| Formula | Symmetry | Method | Remark | E_f [eV atom⁻¹] |
|---|---|---|---|---|
| potassium lithium copper bromide KLiCu₂Br₄ | I222 | DFT-LDA | doubtful: it includes the strain energy of another functional's geometry | -1.10 |